DFT results

Within LDA, Ag2SnSe3 (Imm2, orthorhombic) is found to have a DOS near EF (about ±0.2 eV) of 0.126 states/eV per atom.